{"formula": "NiAs-type magnesium telluride", "sg": "P63/mmc", "xc": "LDA", "electron effective mass m* [m0]": 0.26}
{"formula": "C16H28N2O2Hg", "sg": "C2", "xc": "vdW-DF3-opt2", "electron effective mass m* [m0]": 5.66}
{"formula": "InBr (indium monobromide)", "sg": "Pm-3m", "xc": "r²SCAN", "electron effective mass m* [m0]": 0.18}
{"formula": "SrAsP", "sg": "Pna21", "xc": "r²SCAN", "remark": "doubtful: two programs disagree under PBEsol", "electron effective mass m* [m0]": 0.79}
{"formula": "LiHg2AlSe4", "sg": "I-4", "xc": "WC", "electron effective mass m* [m0]": 0.13}
{"formula": "PbTa2O6 (lead metatantalate)", "sg": "P4/mmm", "xc": "optB88-vdW", "remark": "doubtful", "electron effective mass m* [m0]": 0.44}
{"formula": "C6H3I3", "sg": "C2/c", "xc": "r2SCAN+D3(BJ)", "electron effective mass m* [m0]": 0.88}
{"formula": "Cs2CaCd2S4", "sg": "C2/m", "xc": "r²SCAN", "electron effective mass m* [m0]": 0.31}
{"formula": "K4WO5", "sg": "I4", "case": "under biaxial strain of +2% in the (110) plane", "xc": "LDA", "electron effective mass m* [m0]": 0.65}
{"formula": "Lu2S3 (lutetium sesquisulfide)", "sg": "Pnma", "case": "+2% [001] uniaxial strain", "xc": "GGA-PBEsol", "electron effective mass m* [m0]": 0.41}
{"formula": "Lu2Si2O7", "sg": "C2/m", "case": "at 3 GPa", "xc": "HSE", "electron effective mass m* [m0]": 0.47}
{"formula": "CaAsP2", "sg": "P-1", "xc": "TASK", "remark": "doubtful", "electron effective mass m* [m0]": 0.31}
{"formula": "C10H6Cl2N2S2", "sg": "P-1", "case": "at 2 GPa", "xc": "HSE06+D3(BJ)", "electron effective mass m* [m0]": 0.77}
{"formula": "Sr2PtH4", "sg": "I4/mmm", "xc": "GGA-PBEsol", "electron effective mass m* [m0]": 0.38}
{"formula": "Hf3Si3N8", "sg": "C2", "xc": "r²SCAN", "electron effective mass m* [m0]": 0.69}
{"formula": "Mg4WTe3O16", "sg": "C2", "case": "under biaxial strain of -2% in the (001) plane", "xc": "r²SCAN", "electron effective mass m* [m0]": 0.61}